Compound & Case & Method & Remark & Result \\
\hline
amorphous Al2O3 with 7.2 OH per 100 Å² of surface & reaction O-H* + HfCl4 → O-HfCl3* + HCl at a full inhibitor layer of ethanol (bound by EtOH + OH* → C2H5O* + H2O; 5.4 per nm²), less one molecule per cell,, 1.11 nm² cell, gas at 10 Pa & transition-state theory on rev-vdW-DF2//r²SCAN+rVV10 & not checked against measurements; one patch of a glass that a learned potential made; the slab has a lower form; with estimated vibrations & Arrhenius activation energy of the reaction from the adsorbed state (250 °C) 0.97 eV; log10 of the rate constant of the reaction from the adsorbed state in s⁻¹ (250 °C) 3.7; log10 of the reverse rate constant in s⁻¹ (250 °C) 11.9; log10 of the reaction probability per collision (250 °C) -1.9 \\
methylated amorphous SiO2 (a model of SiOCH), with 2.8 Si-CH3 and 1.4 OH per nm² & reaction O-H* + RuCpEt(CO)2 → O-RuEt(CO)2* + CpH (RuCpEt(CO)2 = dicarbonyl(cyclopentadienyl)(ethyl)ruthenium) at a full inhibitor layer of bis(dimethylamino)dimethylsilane (bound by SiMe2(NMe2)2 + H* → SiC4H12N* + C2H7N; 0.7 per nm²), 1.45 nm² cell, gas at 10 Pa & transition-state theory on r²SCAN+rVV10 & not checked against measurements; one patch of a glass that a learned potential made; the slab may have a lower form; with estimated vibrations & Arrhenius activation energy of the reaction from the adsorbed state (250 °C) 1.67 eV; log10 of the prefactor of the reaction from the adsorbed state in s⁻¹ (250 °C) 12.4; log10 of the rate constant of the reaction from the adsorbed state in s⁻¹ (250 °C) -3.7; log10 of the reverse rate constant in s⁻¹ (250 °C) 11.0; Arrhenius activation energy of desorption of the gaseous product (250 °C) 0.82 eV; log10 of the prefactor of desorption of the gaseous product in s⁻¹ (250 °C) 17.5 \\
clean TiN (100) facet & reaction [CHO2]* + Ru(EtCp)2 → EtCp* + [CHO2]Ru(EtCp)* (Ru(EtCp)2 = bis(ethylcyclopentadienyl)ruthenium) at a full inhibitor layer of HCOOH (bound by HCOOH → CHO2* + ½ H2; 5.6 per nm²), 1.78 nm² cell, gas at 10 Pa & transition-state theory on optB88-vdW//r²SCAN+rVV10 & not checked against measurements; from a constrained structure, not a true saddle; with estimated vibrations & Arrhenius activation energy of the reaction from the adsorbed state (250 °C) 3.73 eV; log10 of the rate constant of the reaction from the adsorbed state in s⁻¹ (250 °C) -22.4; log10 of the reaction probability per collision (250 °C) -32.1 \\
clean Ru(0001) & reaction HfCl4 → HfCl4* (between the inhibitors) at a full inhibitor layer of ethanol (bound by EtOH → C2H5O* + ½ H2; 5.7 per nm²), 1.57 nm² cell, gas at 10 Pa & transition-state theory on rev-vdW-DF2//r²SCAN+rVV10 & not checked against measurements; from a constrained structure, not a true saddle; the inhibitors move aside, over an unknown barrier; the top may be a constrained point on the way into the layer; with estimated vibrations & Arrhenius activation energy of the reaction from the adsorbed state (250 °C) 0.16 eV; log10 of the rate constant of the reaction from the adsorbed state in s⁻¹ (250 °C) 10.5; log10 of the reverse rate constant in s⁻¹ (250 °C) -2.9; log10 of the reaction probability per collision (250 °C) -5.6 \\
amorphous HfO2 with 6.7 OH per 100 Å² of surface & reaction O-H* + Hf(NMe2)4 → O-Hf(NMe2)3* + HNMe2 (Hf(NMe2)4 = tetrakis(dimethylamido)hafnium) at a full inhibitor layer of pyrrole (bound by pyrrole + OH* → C4H4N* + H2O; 3.3 per nm²), less one molecule per cell,, 1.19 nm² cell, gas at 10 Pa & transition-state theory on rev-vdW-DF2//r²SCAN+rVV10 & not checked against measurements; from a constrained structure, not a true saddle; one patch of a glass that a learned potential made; the top may be a constrained point on the way into the layer; with estimated vibrations & Arrhenius activation energy of the reaction from the adsorbed state (250 °C) 0.31 eV; log10 of the rate constant of the reaction from the adsorbed state in s⁻¹ (250 °C) 4.5; log10 of the reverse rate constant in s⁻¹ (250 °C) 0.4; log10 of the reaction probability per collision (250 °C) -6.9 \\
amorphous Si3N4 with 4.3 NH2 and 4.3 NH per nm² & reaction [C5H7O2]* + RuO4 → [C5H7O2]O2RuO2* at a full inhibitor layer of acetylacetone (enol) (bound by Hacac + NH2* → C5H7O2* + NH3; 3.4 per nm²), less one molecule per cell,, 1.16 nm² cell, gas at 10 Pa & transition-state theory on r²SCAN+rVV10 & not checked against measurements; an unconfirmed saddle; its edge-sharing tetrahedra may be unusually reactive; one patch of a glass that a learned potential made; the slab has a lower form; with estimated vibrations & Arrhenius activation energy of the reaction from the adsorbed state (250 °C) 0.33 eV; log10 of the prefactor of the reaction from the adsorbed state in s⁻¹ (250 °C) 11.7; log10 of the rate constant of the reaction from the adsorbed state in s⁻¹ (250 °C) 8.5; log10 of the reverse rate constant in s⁻¹ (250 °C) -1.7; log10 of the forward rate per site in s⁻¹, ignoring the reverse reaction (250 °C) 2.3 \\
clean Cu(111) & reaction SiMe3(NHSiMe3) → C6H18NSi2* + H* (by C-H scission; SiMe3(NHSiMe3) = hexamethyldisilazane), 0.88 nm² cell, gas at 10 Pa & transition-state theory on rev-vdW-DF2//r²SCAN+rVV10 & this method missed its lab check on sticking probabilities; crowded by its periodic images & Arrhenius activation energy of the reaction from the adsorbed state (250 °C) 1.24 eV; log10 of the rate constant of the reaction from the adsorbed state in s⁻¹ (250 °C) -0.5; log10 of the reverse rate constant in s⁻¹ (250 °C) 6.4; log10 of the reaction probability per collision (250 °C) -11.1 \\
clean W(110) & reaction Mo(CO)6 → Mo(CO)5* + CO* at a full inhibitor layer of 1-hexyne (bound by BuCCH → C6H9* + ½ H2; 5.4 per nm²), less one molecule per cell,, 1.48 nm² cell, gas at 10 Pa & transition-state theory on r²SCAN+rVV10 & not checked against measurements; a structure isn't fully relaxed; an upper limit; from a constrained structure, not a true saddle; its electronic state is in doubt; other bonds change too; the top may be a constrained point on the way into the layer; the true top may be higher; with estimated vibrations & Arrhenius activation energy of the reaction from the adsorbed state (250 °C) 1.77 eV; log10 of the prefactor of the reaction from the adsorbed state in s⁻¹ (250 °C) 10.0; log10 of the rate constant of the reaction from the adsorbed state in s⁻¹ (250 °C) -7.1 \\
clean Mo(110) & reaction MoO2Cl2 → MoOCl2* + O* at a full inhibitor layer of methanethiol (bound by MeSH → CH3S* + ½ H2; 7.8 per nm²), 1.54 nm² cell, gas at 10 Pa & transition-state theory on optB88-vdW//r²SCAN+rVV10 & not checked against measurements; from a constrained structure, not a true saddle; the adsorbed precursor is ionized, so this holds only at about one per cell; the top may be a constrained point on the way into the layer; with estimated vibrations & Arrhenius activation energy of the reaction from the adsorbed state (400 °C) 0.93 eV; log10 of the rate constant of the reaction from the adsorbed state in s⁻¹ (400 °C) 5.2; log10 of the forward rate per site in s⁻¹, ignoring the reverse reaction (400 °C) 0.4 \\